Compound; Space group; Theory; Real part of the dielectric function at 633 nm; Dielectric loss factor ε″ at 633 nm wavelength
ScTiIrCu; F-43m; r²SCAN; -4.0; 16
YPt9Sn2; P4/mmm; r²SCAN; 17; 31
Sc2Pd3Cu3; Pmmm; r²SCAN; 6.2; 22
Hf5Zr3; Pmm2; r²SCAN; 2.1; 31
HfZrCTe; P63mc; r²SCAN; 0.04; 13
Y2ScZrO; P4/mmm; r²SCAN; -3.4; 21
NbBeSi; Pnma; r²SCAN; 3.8; 20
MgAg6Ga5; C2/m; r²SCAN; -26; 19
ErNb6Sn5; R-3m; r²SCAN; 4.1; 20
Sr6Bi2ON; Fm-3m; r2SCAN+rVV10; 5.4; 0.41
Sc2Co3Ir; R-3m; r²SCAN; -2.2; 25
PdGaSn; F-43m; r²SCAN; 1.8; 24